We ran r2SCAN on langbeinite-type Rb₂Cd₂(SO₄)₃ and found that its average QTAIM atomic volume of Rb is 25.8 Å3, its average QTAIM atomic volume of Cd is 14.3 Å3, its average QTAIM atomic volume of S is 3.5 Å3 and its average QTAIM atomic volume of O is 15.9 Å3. When La3PtNTe (P21/m) is calculated with r2SCAN+rVV10, the Re ε_r at 633 nm wavelength is 5.6 and the imaginary dielectric function ε_2(633 nm) is 3.4. We ran r2SCAN on Ca6 Pd1 Si2 (P6̄2m, hexagonal) and found that its V_zz(Pd) is 6.50 ×10²¹ V/m², its η_Q(Pd) is 0.00, its abs(C_Q) for Pd is 104 MHz, its highest Pd NQR frequency is 31.1 MHz, its V_zz(Si) is 0.97 ×10²¹ V/m² and its η_Q(Si) is 0.00. When BaAu (Pm-3m) is calculated with r2SCAN, the DOS at E_F with SOC is 0.78 per eV per atom.